Computed values

Within the study of adsorption in BEEF-vdW (on RPBE's structures), Cu1 Hg1 Ti2(001) surface [P4/nmm] (slab: large) is found to have a Bayesian error estimate σ for the adsorption energy of fluorine (BEEF-vdW) of 0.23 eV.

Within the study of adsorption in BEEF-vdW (on RPBE's structures), C8 Cu1 Hf10 S4(001) surface [P2/m] (slab: large) is found to have a Bayesian error estimate σ for the adsorption energy of fluorine (BEEF-vdW) of 0.23 eV.